{"compound": "α-cristobalite SiO2(101) at a surface chlorine coverage of 4.9 nm⁻²", "system": "surface Si atom (bonded to 3 O, and to O of the adsorbate; 2.4 Å below the adsorbate-free surface's top heavy atom) beside reacted O3 (turned into ClO3 (with Cl from the slab, on Si)), adsorbate coverage of 0.61 per nm²", "method": "r2SCAN ΔSCF on r2SCAN+rVV10 geometries", "remark": "its lab check passed, but had no case like this; other products may be lower", "core-level Si 2p3/2 binding energy (from the vacuum level of the adsorbate-free surface, calibrated to one measured line) [eV]": 108.97, "core-level Si 2p3/2 binding-energy shift (relative to the substrate's own line) [eV]": -0.07, "initial-state part of the Si 2p3/2 shift (relative to the substrate's own line) [eV]": -0.02, "final-state (screening) part of the Si 2p3/2 shift (relative to the substrate's own line) [eV]": -0.05}
{"compound": "β-Si3N4(0001) slab with 6.0 F and 6.0 NH per nm² on its surface", "system": "surface Si atom (bonded to 3 N, and to C of the adsorbate; 1.2 Å below the adsorbate-free surface's top heavy atom) beside reacted HfCp2Me2 (split into C11H13FHf (with F from the slab, with no bond to the surface) and CH3 (on Si)), adsorbate coverage of 0.67 per nm²", "method": "PBEsol ΔSCF on r2SCAN+rVV10 geometries", "remark": "its lab check passed, but had no case like this; other products may be lower", "core-level Si 2p3/2 binding energy (from the vacuum level of the adsorbate-free surface, calibrated to one measured line) [eV]": 106.35, "core-level Si 2p3/2 binding-energy shift (relative to the substrate's own line) [eV]": -0.28}
{"compound": "Si(100)-(2×1), with one F on each dimer atom", "system": "surface Si atom (bonded to F and 2 Si, and to C of the adsorbate; 1.4 Å below the adsorbate-free surface's top heavy atom; one of 2 alike) beside reacted CF2 (inserted into a surface Si-Si bond), coverage 0.85 per nm²", "method": "HSE06 ΔSCF on r2SCAN+rVV10 geometries", "remark": "other products may be lower", "core-level Si 2p3/2 binding energy (from the vacuum level of the adsorbate-free surface, calibrated to one measured line) [eV]": 107.03, "core-level Si 2p3/2 binding-energy shift (relative to the substrate's own line) [eV]": 1.31}
{"compound": "hydroxylated α-Al2O3(0001) (15.3 bridging OH/nm²)", "system": "Si atom (in SiH2; bonded to 2 H, and to 2 O of the surface) of the adsorbed product of the step O-H* + O-SiH3* → (O)2SiH2* + H2 (earlier: SiH3(NiPr2) binds at O-H and loses NiPr2 as HNiPr2), adsorbate coverage of 0.73 per nm²", "method": "PBEsol ΔSCF on r2SCAN+rVV10 geometries", "remark": "its lab check passed, but had no case like this; the product may have lower forms", "core-level Si 2p3/2 binding energy (from the vacuum level of the adsorbate-free surface, calibrated to one measured line) [eV]": 105.38}
{"compound": "clean, distorted cubic TaN(100) surface", "system": "Si atom (bonded to 3 Cl, and to N of the surface) of intact adsorbed Si2Cl6, adsorbate coverage of 0.65 per nm²", "method": "RPBE ΔSCF on r2SCAN+rVV10 geometries", "remark": "its lab check passed, but had no case like this; the thin slab distorts; the surface is metastable, as it has a lower form; partly dissociated, with a bond stretched by over 18%; the slab is probably too thin, so it may be 0.4 eV off", "core-level Si 2p3/2 binding energy (from the Fermi level, calibrated to one measured line) [eV]": 100.92}
{"compound": "bare TiSi2 (001) substrate (C54 phase)", "system": "surface Si atom (bonded to 2 Si and 4 Ti, and to O of the adsorbate; 0.1 Å below the adsorbate-free surface's top heavy atom) beside reacted SO2 (split into 2 × O (on Si and Ti) and S (on Si and Ti)), adsorbate coverage of 0.64 per nm²", "method": "r2SCAN ΔSCF on r2SCAN+rVV10 geometries", "remark": "its lab check passed, but had no case like this; the thin slab distorts; the surface is metastable, as it has a lower form; other products may be lower", "core-level Si 2p3/2 binding energy (from the Fermi level, calibrated to one measured line) [eV]": 99.87, "core-level Si 2p3/2 binding-energy shift (relative to the substrate's own line) [eV]": 0.89, "initial-state part of the Si 2p3/2 shift (relative to the substrate's own line) [eV]": 0.87, "final-state (screening) part of the Si 2p3/2 shift (relative to the substrate's own line) [eV]": 0.02}